First-principles data

* Zr (zirconium) (P63/mmc, No. 194), one carbon atom captured by a single vacancy, vacancies in thermal equilibrium, CH4 and H2 partial pressures of 1 bar each, neglecting compound formation: RPBE on rescaled r2SCAN geometries (remark: not checked against measurements; a site further from the vacancy may bind it more; beyond the dilute limit, so only a formal value) log10 of the equilibrium concentration of dissolved C in atoms per host atom at 800 °C -0.2
* Re (rhenium) (P63/mmc, No. 194), one carbon atom captured by a single vacancy, vacancies in thermal equilibrium, CH4 and H2 partial pressures of 1 bar each, neglecting compound formation: DFT-r2SCAN (remark: not checked against measurements) log10 of the equilibrium concentration of dissolved C in atoms per host atom at 100 °C -44.6, log10 of the equilibrium concentration of dissolved C in atoms per host atom at 400 °C -22.1, log10 of the equilibrium concentration of dissolved C in atoms per host atom at 800 °C -11.4